Calculated properties

1. AuIrTi, (100) film, about 13 Å thick (on the ordered crystal's own axes), with Pt for the outermost Au: vdW-DF3-opt1 (remark: doubtful) density of states within about 0.2 eV of the Fermi level 0.823 states/eV per atom
2. Sb4Se3Te3 (Immm), (010) surface, 9.1 Å film: DFT-PBEsol density of states within about 0.2 eV of the Fermi level 0.480 states/eV per atom
3. NiIr2Ca2 (Immm): DFT-r2SCAN density of states within about 0.2 eV of the Fermi level 0.491 states/eV per atom
4. (110)-oriented ZnNiHfMg surface (F-43m), 11.1 Å film: DFT-PBEsol density of states within about 0.2 eV of the Fermi level 0.608 states/eV per atom
5. YWC2 (Pnma), (110) surface, 4.3 Å film: HSE12s+SOC density of states within about 0.2 eV of the Fermi level 0.226 states/eV per atom
6. (100)-oriented Al5Ag4 surface (P-1), 8.1 Å film: DFT-PBEsol (remark: doubtful) density of states within about 0.2 eV of the Fermi level 0.440 states/eV per atom
7. GaRhRuZr (F-43m): r2SCAN+SOC density of states within about 0.2 eV of the Fermi level 0.087 states/eV per atom
8. Hg2U (P6/mmm): WC density of states within about 0.2 eV of the Fermi level 1.401 states/eV per atom, mean Fermi velocity 1.961 10⁵ m/s, spin polarisation near the Fermi level 63.03 %, largest spin moment on one atom 2.643 μB